DFT results

[rev-vdW-DF2] Ta3MoSe8 (tantalum molybdenum selenide) (space group Imm2): D(E) averaged from about 0.4 eV below to about 0.4 eV above EF = 0.613 states/eV per atom
[PBEsol] Ru-Cu-Zn compound RuCuZn2 (space group P42/mmc): D(E) averaged from about 0.4 eV below to about 0.4 eV above EF = 0.601 states/eV per atom, spin polarization near the Fermi level = -7.78 %, maximum atom-resolved spin moment = 0.562 μB, total energy with respect to the Fm-3m-ordered phase = -4.005 meV atom⁻¹